{"formula": "Si(100)-(2×1) with every dimer capped by one OH and one H, the OH groups aligned on one side of the row", "case": "I atom (bonded to Si of the surface; accepting an H bond from O) of reacted HI (split into I (on Si) and H (on Si)), surface coverage 0.85 nm⁻²", "xc": "r2SCAN ΔSCF on r2SCAN+rVV10 geometries", "remark": "its lab check passed, but had no case like this; the surface is metastable, as it has a lower form; other products may be lower", "I 3d5/2 BE (vs. E_vac of the adsorbate-free surface, one-point calibration to experiment) [eV]": 624.25}
{"formula": "isolated slab with 8 metal-atom layers built from bulk non-polar Pbcn Hf0.5Zr0.5O2 in the (011) orientation", "case": "cations ordered in alternating Hf and Zr planes, 2 H2O added to each face of the 38 Å² surface cell, Miller indices for a 4.9 × 5.7 × 5.2 Å cell", "xc": "r2SCAN+rVV10", "remark": "not checked against measurements; it may have no barrier to the lower form; only metastable", "surface stress σs parallel to the 4.95 Å side of the cell (+ tensile, − compressive) [N/m]": -1.27, "transverse surface stress (90° to the 4.95 Å cell axis, tensile > 0) [N/m]": 1.71, "shear surface stress along the 4.95 Å cell edge (absolute value) [N/m]": 0.12}
{"formula": "amorphous InGaO_x (In/Ga = 2/1)", "case": "In atom (bonded to 5 O at 2.08 to 2.46 Å), quenched sample no. 4, free of defects", "xc": "DFT-r2SCAN", "remark": "such values missed their lab check, which had only other elements; a learned potential made the glass", "nuclear quadrupole interaction constant C_Q(¹¹⁵In) [MHz]": -190, "asymmetry parameter η of the electric field gradient tensor": 0.04}
{"formula": "a shorted capacitor of tetragonal (P42/nmc) Hf0.5Zr0.5O2 (100) between O-ended RuO2(100) electrodes", "case": "8 cation planes thick, ordered alloy, clamped to the polar phase's lattice, pseudocubic indices, fourfold axis in the plane along the polar phase's long axis, rutile RuO2 strained to fit the film, abrupt single-domain model", "xc": "LDA on r2SCAN+rVV10 geometries", "remark": "the same calculation in HSE06 missed its lab check; an electrode reconstructed", "two-interface average electron barrier Φe [eV]": 2.42, "p-type SBH (average of both contacts) [eV]": 1.73}
{"formula": "ZnF2(110)", "case": "reaction Zn* + F* + CF3COOH(g) → Zn(CF3COO)* + HF(g) at a top Zn atom (originally bonded to 5 F), 1.65 nm² cell", "xc": "ωB97M-V//r2SCAN+rVV10", "remark": "not checked against measurements", "reaction energy of ligand uptake [eV]": -0.67}
{"formula": "molecular O2 interstitial defect in amorphous InZnO (In/Zn = 1/3)", "case": "at a site beside a void where it rests at charge 0 as a triplet O2 molecule, with O bonded to Zn at 2.45 Å, In at 2.46 Å, and O bonded to Zn at 2.34 Å", "xc": "DD-PBE0", "remark": "a learned potential made the glass; not checked against measurements, and a related check on crystals missed; one site in one model", "double acceptor level (-/2-) below Ec [eV]": 0.60}
{"formula": "ZrO2(001) (monoclinic, hydroxylated, bridging OH at 7.5 nm⁻²)", "case": "surface O atom (bonded to 2 Zr, and to Si of the adsorbate; accepting an H bond from O; 0.1 Å below the adsorbate-free surface's top heavy atom) beside reacted SiMe3Cl (split into C3H9Si (on O) and Cl (on Zr)), surface coverage 0.93 nm⁻²", "xc": "r2SCAN+rVV10", "remark": "other products may be lower", "length of the shortest oxygen–zirconium bond [Å]": 2.11, "max. O-Zr bond distance [Å]": 2.25, "surface–adsorbate O–Si bond length [Å]": 1.70, "H···A distance as acceptor A in O–H···A [Å]": 2.29}
{"formula": "β-Si3N4(10-10) with 4.5 NH2 and 4.5 NH per nm²", "case": "etch step (*N)2SiF2 + HCl(g) → (*N)SiClF2 + *NH (HCl breaking the Si-N back bond; once the site has reacted with 1 HF), 1.32 nm² cell", "xc": "rev-vdW-DF2//r2SCAN+rVV10", "remark": "not checked against measurements; a proton is already shared or passed in the adsorbed state", "reactant adsorption energy (negative if bound) [eV]": -1.21}
{"formula": "GeO2 film on the Ge(110) substrate", "case": "O atom (bonded to 2 Ge at 1.73 to 1.79 Å with an angle of 134°; 3.4 Å from the defect's centre; 0.6 Å into the amorphous GeO2 from the interface) at a Ge dangling bond (backed by three Ge) (charge -1; 0.5 Å into the Ge from the interface) in a stack", "xc": "r2SCAN ΔSCF on HSE06 geometries", "remark": "atoms' shifts narrowly missed their lab check; one small model of the interface", "O 1s core-level shift with respect to the mean binding energy in the interior of a-GeO2 without the defect [eV]": -1.43}
{"formula": "bare (010) surface of β-Ga2O3", "case": "band of the antisymmetric C-H stretch of CH3 bonded to N (the higher in wavenumber of 2 such; 2 modes per cell) at the reacting site after the step SiMe3(NMe2) → SiMe3* + NMe2*, 1.4 nm² per periodic cell", "xc": "DFT-PBEsol", "remark": "the product may have lower forms", "average length of the bonds undergoing the stretching vibration [Å]": 1.102}
{"formula": "amorphous HfO2 surface at a coverage of 6.7 OH per nm²", "case": "N atom (bonded to 2 C and Al, and to Hf of the surface) of intact adsorbed Al(NMe2)3, surface coverage 0.84 nm⁻²", "xc": "r2SCAN on r2SCAN+rVV10 geometries", "remark": "one small patch, and a learned potential made the glass; at best metastable, as a reacted form is lower", "N Bader charge (ground state) [e]": -1.41, "final-state partial charge on N from Bader analysis, including the charge of the core hole [e]": -1.27, "core-hole-induced increase in the adsorbate's Bader electron count (overestimates CT)": 0.16}
{"formula": "bixbyite yttria", "case": "Cl replacing O, charge 0, spin 1/2, about C1 symmetry, nucleus: Y with 5 O at 2.18 to 2.44 Å and 1 Cl at 2.64 Å, with the most spin", "xc": "DD-PBE0 on HSE06 geometries", "remark": "hardly checked against measurements for such a metal; the orbital term is left out, and may be large; the isotropic part lacks core polarization", "isotropic part of the ⁸⁹Y hyperfine tensor [MHz]": -88.8, "anisotropic ⁸⁹Y hyperfine parameter b (A∥ = a + 2b) [MHz]": -4.95}
{"formula": "Mg on Zr's site in amorphous Ni50Zr50", "case": "mean over sites", "xc": "DFT-r2SCAN", "remark": "not checked against measurements; a learned potential made the glass; only 2 sites gave a value", "substitutional formation energy referenced to bulk Mg and bulk Zr [eV]": 0.36}
{"formula": "hydrogen-covered Ge0.875Sn0.125 (001) surface with 2×1 periodicity, apart from the reaction site, with in-plane lattice constrained to germanium (ε = −1.9%)", "case": "reaction Si2H6(g) → SiH3* + SiH3* (dissociative adsorption) at the two atoms of one dimer (bare Ge and bare Ge), in-plane supercell area 2.56 nm²", "xc": "transition-state theory on HSE06-D3(BJ)//r2SCAN+rVV10", "remark": "r2SCAN+rVV10 missed its lab check on barriers; one random arrangement of the alloy", "decadic logarithm of the rate per available site in 1/s, from the gas phase over the barrier, at 1 Torr and 300 °C": 3.2, "decadic logarithm of the rate per available site in 1/s, from the gas phase over the barrier, at 1 Torr and 400 °C": 2.9, "decadic logarithm of the rate per available site in 1/s, from the gas phase over the barrier, at 1 Torr and 500 °C": 2.8, "log10 k (s⁻¹) for barrier crossing from the adsorbed state, 300 °C": 8.6, "log10 k (s⁻¹) for barrier crossing from the adsorbed state, 400 °C": 9.0, "log10 k (s⁻¹) for barrier crossing from the adsorbed state, 500 °C": 9.3}
{"formula": "aqueous-phase reaction of F⁻/NH4⁺ with the low-k OSG model cluster Si(OSiH3)2(OH)–CH3 that breaks the Si–C bond", "case": "reactants plus 3 explicit H2O, preformed etchant complex conc. 1 M, direct non-adduct route", "xc": "r2SCAN-D4/SMD//B3LYP-D4", "remark": "this method missed its lab check; the change with temperature is unreliable", "log10 of the Eyring rate constant per bond (s⁻¹) at 80 °C and 1 M preassociated etchant": -13.0}
{"formula": "Cu3Al", "sg": "Pmmn", "case": "isolated 0.42 nm thick (100) slab, a shorter than b, 2 atomic layers, 300 K, current along [001]", "xc": "DFT-r2SCAN", "remark": "not checked against measurements", "width-normalized ballistic conductance [G₀/nm]": 6.35, "ballistic electrical conductance divided by cross-section area [×10¹⁵ S/m²]": 1.17, "ballistic conductance per unit area relative to bulk": 1.24, "conductivity ratio σ/σ_bulk assuming equal, constant relaxation times": 1.20}
{"formula": "N-on-O substitutional defect near the amorphous HfO2/amorphous InGa3Zn2O8 heterointerface", "case": "1.5 Å into the amorphous InGa3Zn2O8 from interface 1, at a site bonded to 2 Ga + 1 Hf, Fermi level at the VBM of amorphous InGa3Zn2O8, against N2 molecules and O2 molecules", "xc": "DFT-HSE06", "remark": "one site in one model; includes a wider rearrangement of the stack; not converged with the cell's size; not checked against measurements", "ΔEf, charge state +1 [eV]": 1.41}
{"formula": "MgZnO2", "sg": "Pmc21", "case": "interstitial N, an ordered alloy, in the growth that favours it most, with chemical potentials relative to the elements of -1.03 eV for N", "xc": "r2SCAN with HSE06 band edges + a polaron self-interaction correction", "remark": "a lower state may be missing; not checked against measurements", "formation energy E_f of the defect with charge +2 for a Fermi level at the top of the valence band [eV]": 2.20}
{"formula": "bixbyite indium(III) oxide", "sg": "Ia-3", "case": "N-N pair (N_O–N_O), q = +2, S = 1, approximate C2 symmetry", "xc": "PBEsol on HSE06 geometries", "remark": "such values missed their lab check; not corrected for spin contamination", "electron spin dipole-dipole part of the fine-structure parameter D [MHz]": 16413, "spin-spin ZFS parameter abs(ESS) [MHz]": 154}
{"formula": "hafnium orthosilicate", "sg": "I41/amd", "case": "Sc replacing Hf, charge 0, spin 1/2, about C1 symmetry, nucleus: Hf with 8 O at 2.07 to 2.30 Å, 2.16 Å from the atom with the most spin", "xc": "r2SCAN on HSE06 geometries", "remark": "a lower, rearranged state exists; the isotropic part lacks core polarization", "isotropic hyperfine coupling constant of ¹⁷⁷Hf [MHz]": -14.8, "¹⁷⁷Hf anisotropic hyperfine parameter b (A∥ = a + 2b) [MHz]": -0.58}
{"formula": "an O vacancy near the interface of amorphous Al2O3 on monolayer MoS2", "case": "5.3 Å into the amorphous Al2O3 from interface 2, at a site bonded to 3 Al", "xc": "TASK", "remark": "one site in one model; a nearby site is lower; a lower state of another sort isn't counted; not converged with the cell's size; a lower structure may be missing; the same calculation in HSE06 missed its lab check", "effective electron correlation energy, U_eff, of the defect in charge state +1 [eV]": -1.54}
{"formula": "hexagonal gallium(III) nitride", "case": "Sc-H pair (Sc_Ga–H_i), ground-state structure at each charge state q", "xc": "DFT-HSE06", "remark": "not checked against measurements", "transition level (+/-) above Ev [eV]": 2.76, "pressure derivative of the (+1/-1) level position above the valence-band maximum [meV/GPa]": 1, "pressure coefficient of the (+1/-1) transition level relative to the conduction band, as depth below the CBM [meV/GPa]": 37}
{"formula": "step HI* → H* + I* on the Si-terminated TaSi2(10-12) surface with a Si precoverage of 7.9 nm⁻²", "case": "slab cell with a surface area of 1.53 nm²", "xc": "harmonic transition-state theory on RPBE//rev-vdW-DF2", "log10 of the fraction of gas-phase collisions with the surface that lead to reaction at 300 °C": -4.8}
{"formula": "amorphous GaZnO_x (Ga/Zn = 5/1)", "case": "Ga atom (bonded to 5 O; to 4 O without the defect; 3.79 Å from the defect) at interstitial H (charge -1; as H on metal; nearest metals Ga at 1.6 Å, Ga at 2.6 Å, Ga at 2.7 Å, Ga at 2.8 Å and Zn at 2.9 Å)", "xc": "DFT-r2SCAN", "remark": "not checked against measurements; a learned potential made the glass; usually not the lowest form at this charge; without the cell's charged background, about 0.2 eV higher per unit of positive charge; with the core hole its sign may differ", "Ga 1s XPS binding energy shift (initial-state approximation) referenced to the mean of all Ga sites in the defect-free film [eV]": -0.14, "initial-state contribution to the Ga 1s binding energy shift, referenced to the same atom with no defect present [eV]": -0.15}